Calculations on CsNaTiO3 (Cmcm) with Boltzmann transport at a constant relaxation time (r²SCAN's bands fitted to HSE06's, with spin-orbit coupling) yield a hole transport effective mass at 600 K and a carrier density of 10²¹ cm⁻³ of 2.36 m₀, a Seebeck coefficient at 600 K and a hole concentration of 10²¹ cm⁻³ in the constant relaxation time approximation of 177 μV/K, a ratio of the maximum n-type power factor along the best axis to the worst-axis power factor at the same carrier concentration and 600 K of 90.7, a p-type PF_best/PF_worst at 600 K and the optimal doping for the best axis of 59.7, an n-type Fermi surface complexity factor N_v*K* (10²¹ cm⁻³, 600 K) of 0.8 and a hole complexity factor at 600 K and p = 10²¹ cm⁻³ of 2.1.